Calculated properties

1. Pb₃Ge₂Te₅ in R3̄m, under biaxial strain of -2% in the (101̄0) plane: DFT (PBEsol) perpendicular strain ε⊥ along the (101̄0) normal 1.681 %
2. Cd₂AsI in R3̄m, under biaxial strain of +2% in the (101̄0) plane: DFT (PBEsol) perpendicular strain ε⊥ along the (101̄0) normal -1.790 %
3. Ti2NbVN4 in R3m, -1.5% biaxial strain in the (10-10) plane: DFT (PBEsol) perpendicular strain ε⊥ along the (101̄0) normal 1.217 %
4. ordered Hg₀.₅Cd₀.₅S₀.₅Te₀.₅ in R3m, under biaxial strain of -1.5% in the (101̄0) plane: DFT (PBEsol) perpendicular strain ε⊥ along the (101̄0) normal 1.676 %
5. Ti₃Nb₂N₅ in R3̄m, under biaxial strain of -0.8% in the (101̄0) plane: DFT (PBEsol) perpendicular strain ε⊥ along the (101̄0) normal 0.675 %
6. GaAlPSb in R3m, +1.5% biaxial strain in the (10-10) plane: DFT (PBEsol) perpendicular strain ε⊥ along the (101̄0) normal -0.924 %
7. ordered InP₀.₇₅As₀.₂₅ in R3̄m, under biaxial strain of -0.8% in the (101̄0) plane: DFT (PBEsol) perpendicular strain ε⊥ along the (101̄0) normal 0.757 %
8. In3GaO6 in R32, +2.25% biaxial strain in the (10-10) plane: DFT (PBEsol) perpendicular strain ε⊥ along the (101̄0) normal -1.962 %
9. YZnPO in R3̄m, under biaxial strain of -1.6% in the (101̄0) plane: DFT (PBEsol) perpendicular strain ε⊥ along the (101̄0) normal 1.112 %
10. Sn2SSe in R-3m, -1% biaxial strain in the (10-10) plane: DFT (PBE) perpendicular strain ε⊥ along the (101̄0) normal 0.878 %
11. ordered Cs₂Hf₀.₅Zr₀.₅I₆ in R3̄m, under biaxial strain of +2% in the (101̄0) plane: DFT (PBEsol) perpendicular strain ε⊥ along the (101̄0) normal -1.261 %
12. ordered In₀.₅Al₀.₅P₀.₅As₀.₅ in R3m, under biaxial strain of +1% in the (101̄0) plane: DFT (PBEsol) perpendicular strain ε⊥ along the (101̄0) normal -0.729 %
13. ordered Mg₀.₂Cd₀.₂Zn₀.₆O in R3m, under biaxial strain of +1.5% in the (101̄0) plane: DFT (PBE) perpendicular strain ε⊥ along the (101̄0) normal -1.604 %
14. TiWCP in R3m, under biaxial strain of +3.6% in the (101̄0) plane: DFT (PBEsol) perpendicular strain ε⊥ along the (101̄0) normal -2.377 %